Task: estimate the GGA-PBEsol result for the (010) face of TiRu3P2 (space group Pmc2_1) (20.4 Å slab) (remark: doubtful: the average over energy may be far from the value at the Fermi level itself, and can even change the other way).
Answer: mean density of states in a window of roughly ±0.2 eV centred on EF 0.491 states/eV per atom

Q: What does mBEEF give for a (110) film of HfZrAg2 (about 7 Å thick)?
A: The mean density of states in a window of roughly ±0.2 eV centred on EF is 0.795 states/eV per atom.

Q: What does WC give for YNiIn (space group P-62m) (remark: doubtful)?
A: The mean density of states in a window of roughly ±0.2 eV centred on EF is 0.771 states/eV per atom.

Task: estimate the LDA+SOC result for the (010) face of UReB4 (space group Cmmm) (13.9 Å slab).
Answer: mean density of states in a window of roughly ±0.2 eV centred on EF 0.802 states/eV per atom

Task: estimate the DFT-LDA result for the (001) face of BaIr2 (space group P4_332) (8.4 Å slab).
Answer: mean density of states in a window of roughly ±0.2 eV centred on EF 0.695 states/eV per atom

Task: estimate the HSE06 hybrid DFT result for the (110) surface of Sc3CoZn2 (space group P4/mmm) (6.8 Å film).
Answer: mean density of states in a window of roughly ±0.2 eV centred on EF 0.525 states/eV per atom, spin polarization near the Fermi level 7.28 % and maximum atom-resolved spin moment 1.657 Bohr magnetons

Task: estimate the r2SCAN meta-GGA result for the (101) face of ordered CoGa0.8Al0.2 (space group P4/mmm) (5.6 Å slab).
Answer: mean density of states in a window of roughly ±0.2 eV centred on EF 0.422 states/eV per atom, spin polarization near the Fermi level -4.33 % and maximum atom-resolved spin moment 1.821 Bohr magnetons

Q: What does GGA-PBEsol give for the (10-10) face of HfIrIn (space group P-62m) (22.1 Å slab)?
A: The mean density of states in a window of roughly ±0.2 eV centred on EF is 0.510 states/eV per atom.

Q: What does r2SCAN meta-GGA give for dicobalt carbide (space group Pnnm)?
A: The mean density of states in a window of roughly ±0.2 eV centred on EF is 0.875 states/eV per atom.

Q: What does GGA-PBEsol give for a (100) slab of LaPtAuAl2 (film thickness ~9 Å, plane indexed on the ordered lattice, Ga replacing the outermost Al atoms)?
A: The mean density of states in a window of roughly ±0.2 eV centred on EF is 0.623 states/eV per atom.

Q: What does GGA-PBEsol give for the (010) face of Ti2Pt3 (space group Cmcm) (4.7 Å slab)?
A: The mean density of states in a window of roughly ±0.2 eV centred on EF is 0.933 states/eV per atom.

Task: estimate the mBEEF result for the (110) face of Zr2Pt3Si4 (space group Cmce) (10.1 Å slab).
Answer: mean density of states in a window of roughly ±0.2 eV centred on EF 0.321 states/eV per atom